Calculated properties

## Sn2BeMgP4 (space group I-4)
r2SCAN meta-GGA results
electron effective mass m*: 0.26 m_0

## PbCs2Cl2At2 (space group I4/mmm)
MS2 results
electron effective mass m*: 0.34 m_0

## ordered YSc0.5In0.5N2 (space group Cmmm)
DFT (PBEsol) results
electron effective mass m*: 0.25 m_0

## ordered AgAl0.5Ga0.5STe (space group P1)
r2SCAN meta-GGA results
electron effective mass m*: 0.16 m_0

## ordered Rb0.5Li0.5Br (space group P4/nmm)
WC results
electron effective mass m*: 0.36 m_0

## RbAlO2 (space group I-42d)
DFT (PBEsol) results
electron effective mass m*: 0.37 m_0

## BaO3 (space group Aea2)
DFT (PBEsol) results
electron effective mass m*: 1.24 m_0

## TaSc2LiO6 (space group P21/c)
AK13 results
electron effective mass m*: 1.68 m_0